{"compound": "niobium tantalum palladium silicide (Nb2TaPdSi4)", "space_group": "Pm, monoclinic", "method": "PET-OMat-S (machine-learned potential)", "lowest ω_opt(Γ) (< 0 if imaginary) [cm⁻¹]": 82.27}
{"compound": "cuprite-type Ag2O", "method": "RPBE", "lowest ω_opt(Γ) (< 0 if imaginary) [cm⁻¹]": 39.87}
{"compound": "HfSSe", "system": "free-standing 2D crystal, +3.2% uniaxial strain along a shortest lattice vector", "method": "GGA-PBE", "lowest ω_opt(Γ) (< 0 if imaginary) [cm⁻¹]": 97.81}
{"compound": "aluminum oxide (Al2O3)", "space_group": "R3m, rhombohedral", "system": "-1.2% uniaxial strain along [0001]", "method": "GGA-PBEsol", "lowest ω_opt(Γ) (< 0 if imaginary) [cm⁻¹]": 231.4}
{"compound": "TaNbRu6 intermetallic", "space_group": "P4/mmm, tetragonal", "method": "GGA-PBEsol", "lowest ω_opt(Γ) (< 0 if imaginary) [cm⁻¹]": 112.6}
{"compound": "GeS", "system": "free-standing 2D crystal, +1.2% uniaxial strain in its plane, at right angles to a shortest lattice vector", "method": "PET-OMAD-S (machine-learned potential)", "lowest ω_opt(Γ) (< 0 if imaginary) [cm⁻¹]": 90.03}
{"compound": "platinum silicide (Pt7Si4)", "space_group": "Imm2, orthorhombic", "method": "PET-OMat-S (machine-learned potential)", "lowest ω_opt(Γ) (< 0 if imaginary) [cm⁻¹]": 32.47}
{"compound": "In2NiSn", "space_group": "Fm-3m", "method": "GGA-PBE", "lowest ω_opt(Γ) (< 0 if imaginary) [cm⁻¹]": -67.91}
{"compound": "calcium zirconium titanium oxide (Ca2ZrTiO6)", "space_group": "P4/mmm, tetragonal", "method": "GGA-PBE", "lowest ω_opt(Γ) (< 0 if imaginary) [cm⁻¹]": -206.1}
{"compound": "MgGeN2", "space_group": "P3m1, trigonal", "system": "+6.75% shear strain between [1-100] and [0001]", "method": "GGA-PBEsol", "lowest ω_opt(Γ) (< 0 if imaginary) [cm⁻¹]": 149.6}
{"compound": "ScCu2GaO4", "space_group": "C2/m", "system": "on the lattice of ScCu2InO4", "method": "GGA-PBEsol", "lowest ω_opt(Γ) (< 0 if imaginary) [cm⁻¹]": 79.18}
{"compound": "ZnCdSSe", "space_group": "P3m1, trigonal", "system": "at 4 GPa", "method": "Stillinger-Weber (force field)", "lowest ω_opt(Γ) (< 0 if imaginary) [cm⁻¹]": 58.02}
{"compound": "wurtzite AlSb", "method": "revPBE", "lowest ω_opt(Γ) (< 0 if imaginary) [cm⁻¹]": 51.47}
{"compound": "IrRhAl2 intermetallic", "space_group": "P4/mmm, tetragonal", "system": "+2% biaxial strain in the (001) plane, other dimensions held", "method": "PET-OMat-S (machine-learned potential)", "lowest ω_opt(Γ) (< 0 if imaginary) [cm⁻¹]": 108.8}
{"compound": "titanium niobium vanadium oxide (Ti2NbVO8)", "space_group": "Immm, orthorhombic", "method": "PET-OMat-S (machine-learned potential)", "lowest ω_opt(Γ) (< 0 if imaginary) [cm⁻¹]": -85.30}
{"compound": "TiSn3S6Se2", "space_group": "Cm", "method": "PET-MAD-S 1.6+D3(BJ) (machine-learned potential)", "lowest ω_opt(Γ) (< 0 if imaginary) [cm⁻¹]": 55.00}